First-principles data

amorphous In-Ga oxide (In:Ga = 1:1), O atom (neighbours Ga at 1.88 Å (which has 4 O), In at 2.05 Å (4 O), In at 2.13 Å (5 O)), defect-free, quenched sample 7 by r2SCAN ΔSCF (remark: not checked against measurements; a learned potential made the glass) -> core-level O 1s binding-energy shift (relative to its element's mean in the defect-free film) 0.52 eV
clean GaAs(111)B-(2×2) surface, neutral Se atom on As's site, 1.66 nm² cell by rev-vdW-DF2//r2SCAN+rVV10 (remark: r2SCAN+rVV10 missed its lab check; includes a rearrangement of the surface; its electronic state is in doubt) -> segregation energy from the fifth atomic layer to the third atomic layer (negative if favourable) 0.03 eV
gaseous Al(iPr), name: isopropylaluminium by binary-encounter-Bethe (BEB) theory on G0W0 levels//ωB97X-D3(BJ) (remark: not checked against measurements) -> electron energy at the peak of the ionization cross section 62 eV
reaction Ti(N(CH3)2)2(NH2)(Cp)* → Ti(HN(CH3)2)(N(CH3)2)Cp(NH)* on N/Ti-terminated TiN(100) by harmonic transition-state theory on optB88-vdW//rev-vdW-DF2 (remark: the same calculation in rev-vdW-DF2 missed its lab check on barriers; further bonds break past the saddle) -> log10 of the forward rate constant in s⁻¹ (200 °C) -4.4, log10 of the forward rate constant in s⁻¹ (300 °C) -1.4, log10 of the forward rate constant in s⁻¹ (400 °C) 0.6, log10 of the backward rate constant in s⁻¹ (300 °C) 2.3
single Ni adatom at a close-packed step of Pt(100) by transition-state theory on r2SCAN+rVV10 (remark: this method missed its lab check on barriers; the prefactor is assumed, and may be tenfold off) -> rate per path of descending the step by exchange (25 °C) 0.0053 s⁻¹, rate per path of descending the step by exchange (100 °C) 5.2 s⁻¹, rate per path of descending the step by exchange (250 °C) 13000 s⁻¹, rate per path of descending the step by exchange (400 °C) 1e+06 s⁻¹
wet chemical oxidation of the Al-P bond in AlP (cluster model Al(OH)2(H2O)-PH2) by aqueous H2O2, 3 further explicit waters, etchant at 1 mol/L, multistep oxidation by PBE0-D3(BJ)/SMD//B3LYP-D4 (remark: this method missed its lab check; B3LYP-D4 and ωB97M-V disagree, so the saddle may be misplaced; the metal has fewer neighbors than in many solids, so may react far more easily than its film; the metal may hold too few waters; ωB97M-V's barriers on metals are below measured ones) -> Gibbs energy barrier at 25 °C (largest rise from the reactants or any minimum reached first) 55.2 kJ/mol, log10 of the Eyring rate per bond in s⁻¹ (25 °C, 1 mol/L of etchant) 3.1
Rh_3/m-ZrO2(-111) (clean surface), lowest flat-lying form by r2SCAN+rVV10 -> shortest Rh-Rh distance within the cluster 2.55 Å, shortest distance to a surface O atom 2.02 Å, net Bader charge on the cluster 0.07 e, net Hirshfeld spin moment on the cluster 2.7 μB, adhesion energy against the free cluster frozen in this shape (positive if bound) 5.16 eV
amorphous ternary oxide containing indium and gallium in a mole ratio of 2 to 1, O atom (neighbours Ga at 1.89 Å (which has 4 O), Ga at 1.94 Å (4 O), In at 2.39 Å (6 O); 3.24 Å from the defect) at an O vacancy (charge 0; the missing O was bonded to 1 In and 2 Ga; nearest metals In at 1.7 Å, Ga at 1.8 Å, Ga at 2.5 Å, Ga at 3.3 Å and In at 3.4 Å), 1 eV broadening, energy scale calibrated to ZnO's measured peak by r2SCAN with half a core hole (remark: not checked against measurements; a learned potential made the glass; includes a lasting rearrangement of the glass) -> peak cross-section of the O K-edge absorption (1st of 3 peaks) 1.24 Mb, peak cross-section of the O K-edge absorption (2nd of 3 peaks) 0.84 Mb, peak cross-section of the O K-edge absorption (3rd of 3 peaks) 0.52 Mb
amorphous ternary oxide containing indium and gallium in a mole ratio of 1 to 2, O atom (neighbours In at 1.99 Å (which has 4 O), In at 2.02 Å (5 O), Ga at 2.05 Å (5 O); 2.85 Å from the defect) at an O vacancy (charge +2; the missing O was bonded to 1 In and 2 Ga; nearest metals Ga at 2.4 Å, In at 2.5 Å, Ga at 2.5 Å, In at 3.1 Å and Ga at 3.6 Å) by r2SCAN ΔSCF (remark: not checked against measurements; a learned potential made the glass; includes a lasting rearrangement of the glass; without the cell's charged background, about 0.2 eV higher per unit of positive charge) -> core-level O 1s binding-energy shift (relative to its element's mean in the defect-free film) -0.32 eV
AbC BcA-stacked ZrSSe/SnS2 heterobilayer with ZrSSe on top, ordered Se-Zr-S from the bottom, sites lettered from the bottom, anions in capitals, strained to a common lattice by HSE06-D3(BJ) on r2SCAN+rVV10 geometries (remark: not checked against measurements; sensitive to the layer spacing, which this method didn't relax) -> energy relative to AbC AbC stacking 24.64 meV per unit cell
a-InGaZnO (In:Ga:Zn = 3:2:1), O atom (bonded to 1 In, 2 Ga and 1 Zn; 3.26 Å from the defect) at an O vacancy (charge +2; the missing O was bonded to 2 In, 1 Ga and 1 Zn; nearest metals In at 2.4 Å, In at 2.5 Å, Ga at 2.6 Å, Zn at 2.9 Å and Zn at 3.0 Å) by HSE06 on r2SCAN geometries (remark: such values missed their lab check; a learned potential made the glass) -> quadrupole coupling C_Q of ¹⁷O 2.13 MHz
zincblende AsGa, Ir on the Ga site, charge +1, 1 unpaired electron, no free-carrier scattering, 1e20 defects/cm³ by HSE06 (partly with r2SCAN force constants) + T-matrix and Boltzmann transport (remark: the same calculation in r2SCAN missed its lab check on dopants that give free carriers; the defect's scattering is probably a little low; leaves out scattering by the defect's spin or reorientation; rough, as its electronic state depends on the k-points) -> lattice thermal conductivity at 300 K (with only the defect's force-constant change) 17.6 W/(m K)